DFT results

When CdCrF6 [R-3] is calculated with r2SCAN+U and HSE06, the frequency of the strongest IR mode is 572 cm-1, the integrated IR intensity (strongest peak) is 1642 km/mol, the total infrared intensity is 3041 km/mol and the highest infrared-active longitudinal optical mode frequency is 714 cm-1.
When BaZrSi2O7 [P2_1/c] (at 300 K) is calculated with r²SCAN, the phonon frequency at which cumulative κ_lat reaches 50% of the total is 47 cm-1 and the phonon frequency at which cumulative κ_lat reaches 90% of the total is 170 cm-1.
We ran GGA-PBEsol on ZrMnP [Pnma] and found that its ρ_a(300 K) is 89 μΩ-cm, its b-axis resistivity at room temperature is 82 μΩ-cm and its ρ_c(300 K) is 88 μΩ-cm.
We ran r2SCAN+rVV10 on CrAsSe3 [Pnma] (at 300 K) and found that its κ-weighted median phonon group velocity for transport along the most conductive direction is 1.6 km s⁻¹ and its median relaxation time of heat-carrying phonons along the highest-κ direction is 7.7 ps.